[r²SCAN] Mo at the Σ9 (221)[1-10] symmetric tilt grain boundary in fcc Cu, substituting for Cu 0.5 Å from the boundary plane, one solute atom per 0.77 nm² (remark: this method missed its lab check): ΔE_seg (bulk Cu substitutional reference, negative = exothermic segregation) = 0.17 eV